Simulation summary

At the RPBE//rev-vdW-DF2 level, NO on Ru(0001) with 1.3 hfac nm⁻² preadsorbed (1.59 nm² cell, hfac: hexafluoroacetylacetonate) (remark: the same calculation in rev-vdW-DF2 missed its lab check on clean surfaces; the clean surface's cell may differ in width) shows a ΔΔE_ads vs. clean surface (positive = weaker binding) of -0.03 eV. According to LAK with a full core hole on r2SCAN geometries, an O atom (neighbours Zn at 1.92 Å (which has 4 O), In at 2.16 Å (6 O), In at 2.26 Å (5 O), In at 2.28 Å (6 O)) in amorphous ternary oxide containing indium and zinc in a mole ratio of 1 to 1 (defect-free, quenched sample 7, 1 eV broadening, energy scale calibrated to ZnO's measured peak) (remark: such values missed their lab check; a learned potential made the glass) has a photon energy at which the O K-edge absorption cross section first reaches 0.25 Mb of 531.62 eV, an E_centroid (O K-edge XAS, 528–548 eV) of 538.38 eV, an O K-edge XANES peak energy (peak 1 of 3) of 533.6 eV, an energy position of oxygen K-edge XANES peak 2 of 3 of 539.9 eV and an energy of the 3rd of 3 peaks in the O K-edge XAS spectrum of 544.9 eV. At the one-shot HSE06 on r2SCAN+rVV10 orbitals and geometries level, an antipolar Pbca Hf0.5Zr0.5O2 (100) slab in vacuum (6 cation layers) (indexed on a 10.0 × 5.2 × 5.1 Å cell, Hf and Zr in alternate planes, with 1 × (3 O replaced by 2 N) on each face per 27 Å² cell) (remark: not checked against measurements; the k-mesh can miss a band edge) shows an electron affinity (E_vac − bulk EC), higher-E_vac face of 2.55 eV and an EA (bulk band edge, lower-vacuum-level surface) of 1.20 eV. At the r2SCAN+rVV10 level, the reaction O-H* + InCp → O-In* + CpH (first ligand exchange) on hydroxylated monoclinic HfO2(-111), with 2.3 terminal OH and 2.3 bridging OH per nm² (1.31 nm² cell) (remark: other bonds change too) shows a zero-point correction to the barrier height measured from the adsorbed reactants of -0.16 eV, a zero-point energy correction to the transition-state energy relative to the separated reactants of -0.13 eV and a zero-point contribution to the reaction energy, with reactants and products each at infinite separation of -0.02 eV. According to HSE06, C on O's site next to interstitial K in α-quartz SiO2 (space group P3221) (net spin 2 μB at charge +1 and 1 μB at charge 0, in a metastable form at charge 0) (remark: such energies were too low in their lab check) has a vertical emission energy for radiative electron capture at charge state +1 of 2.49 eV, an E_opt (vertical), electron photoionization to the conduction band from charge 0 of 4.97 eV, a vertical optical emission energy, defect to valence band, charge 0 before capture of 2.86 eV and a vertical photoionization energy for hole emission from charge state +1 of 5.33 eV. According to optB88-vdW on rev-vdW-DF2 geometries, an ordered monolayer of the amine C18H39N (R-NH2 → RNH2*, R = octadecyl) on clean Pd(111) single-crystal surface (5.09 molecules per nm², 1 per cell) (remark: not checked against measurements; r2SCAN+rVV10's magnetism here may be an artefact; noisy by about 0.05 eV) has a WF of the uncoated surface of 5.60 eV. At the LAK on r2SCAN geometries level, an O atom (bonded to 4 Zn; 3.68 Å from the defect) at an O vacancy (charge +2; the missing O was bonded to 1 Ga and 3 Zn; nearest metals Ga at 1.8 Å, Zn at 2.2 Å, Zn at 2.3 Å, Zn at 2.3 Å and Zn at 3.1 Å) in amorphous ternary oxide containing gallium and zinc in a mole ratio of 1 to 2 (remark: such values missed their lab check; a learned potential made the glass) shows a nuclear quadrupole coupling constant C_Q of ¹⁷O of -2.19 MHz. According to r2SCAN-D4//ωB97X-D3(BJ), the product complex of the gas-phase protolysis Sc(N(CH3)2)3 + CH3OH → Sc(N(CH3)2)2(CH3O) + HN(CH3)2 (singlet) (remark: not checked against measurements) has a relative enthalpy ΔH at 298 K (isolated reactants taken as zero) of -201.6 kJ/mol. According to HSE06 ΔSCF on r2SCAN+rVV10 geometries, a Si atom (in H8NSi3; bonded to 2 H and N, and to O of the surface) of reacted trisilylamine (split into H8NSi3 (on Cu and O) and H (on Cu)) on clean Cu2O(111) slab (coverage 0.81 per nm²) (remark: its lab check passed, but had no case like this; another termination may be more stable; the surface is metastable, as it has a lower form; other products may be lower) has an EB(Si 2p3/2) (adsorbate-free surface E_vac = 0, calibrated to one experimental line) of 106.80 eV. According to ωB97M-V/C-PCM//B3LYP-D4 with no outer waters, the aqueous ligand substitution [Hf(OH)4(H2O)2] + C6H5NO2 → [Hf(C6H4NO2)(OH)3(H2O)2] + H2O (ligand, in any protonation state: picolinate) (remark: not checked against measurements, and ωB97M-V/SMD's mean absolute error on binding constants is 9.3 log units) has a log K at 25 °C of 8.6. According to LAK on r2SCAN geometries, a Ga atom (with a share of the trapped electrons; neighbours O at 1.87, 1.99 and 2.07 Å; nearest metal In at 2.62 Å; 1.78 Å from the defect) at an O vacancy holding one H (charge -1; as H on metal; the missing O was bonded to 2 In and 1 Ga; nearest metals In at 1.6 Å, Ga at 1.8 Å, In at 2.5 Å, Ga at 3.1 Å and Ga at 3.3 Å) in amorphous ternary oxide containing indium and gallium in a mole ratio of 1 to 2 (remark: such values missed their lab check; a learned potential made the glass; metals trap two of the electrons, and in HSE06 such forms are almost never as stable as charge +1) has a ⁷¹Ga C_Q of -41.6 MHz and a quadrupole asymmetry parameter η of 0.15. At the rev-vdW-DF2 level, outdiffusion of atomic boron at the cobalt/silicon-terminated CoSi2(110) surface (1.2 B atoms/nm², from its most stable site up to 2.15 Å deep to that on the surface) (remark: not checked against measurements; a host atom moved far off its site) shows an overall energy barrier without zero-point correction of 0.39 eV, a ZPE-corrected barrier minus uncorrected barrier of -0.01 eV and a prefactor of the rate constant at 300 °C of 6.4e+12 s⁻¹. According to ωB97M-V/SMD//B3LYP-D4, the aqueous oxidation of the Ge-Si bond of Ge(OH)2-Si on an edge of a ten-atom cage cut from silicon and capped with H, as on a (100) face, with Si elsewhere (a cluster model of SiGe) by H2O2 (3 further explicit waters, etchant at 1 mol/L, multistep oxidation) (remark: this method missed its lab check) has a relative Gibbs energy of the pre-reactive complex (25 °C, separated reactants as zero) of 14.2 kJ/mol, a Gibbs free energy of the first transition state (Si-O bond formation and 2 H transfers) relative to the separated reactants at 25 °C of 81.3 kJ/mol, a relative Gibbs free energy of Int1 (bond unbroken, 25 °C, separated reactants = 0) of 57.6 kJ/mol, a G_rel of Int2 (bond cleaved without replacement, T = 25 °C, isolated reactants as zero) of 42.9 kJ/mol, a Gibbs energy of the third transition state relative to the separated reactants (Ge-O forms, O-O breaks and 2 H transfers, 25 °C) of 84.6 kJ/mol and a free energy of the product complex with respect to the isolated reactants at 25 °C of -420.4 kJ/mol. At the r²SCAN level, H in an interstitial position complexed with a vacant As site (H(i)–Va(As)) in GaAs (net spin 1 μB at charge -1 and 0 μB at charge -2) (remark: one charge is never the lowest (negative U); the same atoms are lower as another defect) shows a mass-weighted displacement ΔQ between charge states -1 and -2 of 13.03 amu^½ Å and a largest single-atom relaxation between charge states -1 and -2 of 1.25 Å. According to HSE06 on r2SCAN geometries, a Ga atom (bonded to 4 O; 3.82 Å from the defect) at an O vacancy holding two H (charge +2; as one H on metal and a hydroxyl; the missing O was bonded to 3 Ga; nearest metals Ga at 1.8 Å, Ga at 1.8 Å, Ga at 2.5 Å, Ga at 3.3 Å and Ga at 3.4 Å) in amorphous ternary oxide containing gallium and zinc in a mole ratio of 5 to 1 (remark: such values missed their lab check; a learned potential made the glass) has a ⁷¹Ga C_Q of -21.8 MHz. At the r2SCAN with half a core hole level, the O atom (of those within 4 Å) whose 1s level changes most at an O vacancy (charge +2) in amorphous In-Ga oxide (In:Ga = 2:1) (remark: such values missed their lab check; a learned potential made the glass; some sites aren't minima in HSE06; some sites include a lasting rearrangement of the glass) shows an O K-edge NEXAFS onset shift from the defect-free reference at the same atom, averaged over 5 sites with 3 In nearest neighbors of -0.44 eV, an O K-edge XANES onset energy shift with respect to the same atom in the defect-free host, averaged over the 6 sites where the absorber is bonded to 3 In and 1 Ga of 0.01 eV, an O K-edge XANES onset energy shift with respect to the same atom in the defect-free host, averaged over the 4 sites where the absorber is bonded to 1 In and 2 Ga of 0.30 eV, an O K-edge absorption centroid shift relative to the same atom without the defect, averaged over 35 sites of -0.17 eV, a shift of the intensity-weighted mean energy of the oxygen K-edge absorption from the same atom's defect-free value, minimum over 35 sites of -1.04 eV and a shift in the center of gravity of the O K-edge absorption spectrum relative to the same atom in the defect-free structure, highest value among 35 sites of 0.40 eV. According to r2SCAN ΔSCF on r2SCAN+rVV10 geometries, a surface Si atom (bonded to 4 Ti and 2 Si, and to S of the adsorbate; level with the adsorbate-free surface's top heavy atom) beside intact adsorbed COS on bare C54-TiSi2(001) (coverage 0.64 per nm²) (remark: its lab check passed, but had no case like this; the thin slab distorts; the surface is metastable, as it has a lower form; partly dissociated, with a bond stretched by over 18%) has a Si 2p3/2 binding energy (referenced to the Fermi level, calibrated to one measured line) of 99.80 eV, a silicon 2p3/2 core-electron binding energy shift (ΔCEBE) from the same level in the substrate of 0.83 eV, a Si 2p3/2 initial-state shift vs. the substrate line of 0.86 eV and a final-state term of ΔEB(Si 2p3/2) relative to the substrate peak of -0.03 eV. According to r2SCAN ΔSCF on r2SCAN+rVV10 geometries, a C atom (bonded to N and 3 C; one of 2 alike) of intact adsorbed SiH2(NHtBu)2 on distorted cubic TaN(100) without adsorbates (coverage 0.65 per nm²) (remark: its lab check passed, but had no case like this; the thin slab distorts; the surface is metastable, as it has a lower form; the slab is probably too thin, so it may be 0.4 eV off; the hole is probably overscreened in this small cell) has a C 1s binding energy (referenced to the Fermi level, calibrated to one measured line) of 287.63 eV. At the RPBE//rev-vdW-DF2 level, atomic Si adsorbed on Si-terminated NiSi2(111) precovered with 5.2 CH3 per nm² (1.15 nm² cell) (remark: the same calculation in rev-vdW-DF2 missed its lab check on clean surfaces) shows a formation energy referenced to gas-phase SiH4 and H2 of 0.33 eV and a ΔΔE_ads vs. clean surface (positive = weaker binding) of 0.31 eV. According to LAK on r2SCAN geometries, Te-site-doped ZnTe (F-43m) with 2.8×10²⁰ Sb atoms per cm³ (1.56% of that sublattice) (periodic array of neutral dopants, at the undoped r2SCAN+rVV10 lattice, no spin-orbit coupling) (remark: not checked against measurements; its carriers are neither clearly free nor bound; the valence band edge is ill-defined) has a ΔE on doping of the lowest split VBM level of -0.234 eV, a spectral weight (SW) of the lowest of the levels split from the top of the valence band of 21 %, a doping-induced shift of the second-lowest VBM-derived level of 0.120 eV and a spectral weight w of the second-lowest-lying state split from the VB edge of 78 %. According to DD-PBE0 on HSE06 geometries, Sb on Ga's site in zinc-blende GaP (space group F-43m) (charge -1, spin 1/2, about C3v symmetry, nucleus: Ga with 4 P at 2.35 to 2.37 Å, 3.29 Å from the atom with the most spin, mean of 3 alike) has a Voronoi spin population of the atom of 0.019 electrons. At the r2SCAN+rVV10 level, the reaction O(surface) + F2(g) → 2 F(surface) + 1/2 O2(g) on reorganized form of the bare monoclinic ZrO2 (001) facet after removal of 8.4 O/nm² and addition of 2 F in place of each (1.07 nm² cell) (remark: not checked against measurements; a rebuilt layer, which a real surface needn't reach) shows a cumulative average reaction energy up to this coverage, starting from zero of -5.27 eV. At the r²SCAN level, an H atom (of a hydroxyl; nearest O at 0.983 and 1.81 Å; its O has Ga at 1.87 Å (which has 4 O), Ga at 1.98 Å (5 O)) at interstitial H (charge +1; as a hydroxyl; nearest metals Ga at 2.4 Å, Ga at 2.5 Å, Ga at 2.8 Å, Ga at 3.0 Å and Ga at 3.1 Å) in Ga2O3 with an amorphous structure (remark: such values missed their lab check, which had only other elements; a learned potential made the glass; includes a lasting rearrangement of the glass) shows an electric quadrupole coupling constant C_Q of the ²H nucleus of 0.238 MHz and a quadrupole asymmetry parameter η of 0.07. At the r²SCAN level, an O atom (bonded to 2 In, 1 Ga and 1 Zn; 3.50 Å from the defect) at interstitial H (charge +1; as a hydroxyl; nearest metals Ga at 2.4 Å, In at 2.6 Å, Ga at 2.6 Å, In at 2.9 Å and In at 2.9 Å) in amorphous In-Ga-Zn oxide (In:Ga:Zn = 3:1:1) (remark: such values missed their lab check; a learned potential made the glass) shows a nuclear quadrupole coupling constant C_Q of ¹⁷O of 3.18 MHz and a quadrupole asymmetry parameter η of 0.68.